First-principles data

Task: estimate the r2SCAN+rVV10 result for Hf3Al3C5(0001) deposited on AgGaS2(101) (remark: this method failed a lab check: work of separation).
Answer: W_sep 2.20 J/m2

Q: What does HSE06 with spin-orbit coupling give for cubic pyrochlore Ca2Nb2O7?
A: The offset of the lowest direct bandgap above the fundamental bandgap (HSE06 hybrid functional with spin–orbit interaction) is 0.00 eV and the E_g(HSE06) − E_g(HSE06+SOC) is 0.01 eV.

Q: What does r2SCAN+rVV10 give for ZnGeO3(0001) deposited on Ge2As2Te5(0001)?
A: The W_sep is 0.582 J/m2, the minimum interfacial distance is 2.75 angstrom and the interface dipole is 0.811 eV.

Q: What does r²SCAN give for NiSi/Si(111)?
A: The interfacial energy is 1.21 J/m2.

Task: estimate the r2SCAN+rVV10 result for Cmcm TiSi2(010) on P-3m1 SrMg2N2(10-11) (remark: this method failed a lab check: work of separation).
Answer: W_sep 1.48 J/m2

Q: What does r2SCAN+rVV10 give for W(110) on Al-ended V2AlC(0001) (211 MAX structure)?
A: The W_sep is 4.33 J/m2, the work of adhesion (lesser of the work of separation and twice the metal surface energy) is 4.33 J/m2, the equilibrium contact angle is 83.9 degrees and the interfacial distance is 2.21 angstrom.

Task: estimate the r2SCAN+rVV10 result for Ti3Al(0001) deposited on MgAl2O4(111).
Answer: minimum interfacial distance 2.01 angstrom and interface dipole 4.09 eV

Task: estimate the r2SCAN+rVV10 result for Ge(110) deposited on LaGaO3(100).
Answer: W_sep 1.42 J/m2, minimum interfacial distance 1.95 angstrom and interface dipole 1.92 eV

Task: estimate the r2SCAN+rVV10 result for P63/mmc Ta4AlC3(0001) on Pbam Bi2Al4O9(100) (remark: this method failed a lab check: work of separation).
Answer: W_sep 0.515 J/m2

Q: What does r2SCAN+rVV10 with HSE06 band edges give for F-43m CdTe(100) on C2/m CuNbO3(110)?
A: The valence-band edge of CdTe above that of CuNbO3 is 1.17 eV and the conduction-band edge of CdTe above that of CuNbO3 is 0.217 eV.

Q: What does r2SCAN+rVV10 give for AlP(100) deposited on BaO2(001)?
A: The W_sep is 0.858 J/m2, the minimum interfacial distance is 1.67 angstrom and the interface dipole is 0.823 eV.

Task: estimate the r2SCAN+rVV10 with HSE06 band edges result for P213 CoSi(111) on P-3m1 La2O2S(0001) (remark: this method failed a lab check: a barrier's change between two metals on one substrate).
Answer: n-type Schottky barrier height 1.46 eV and p-type Schottky barrier height 2.63 eV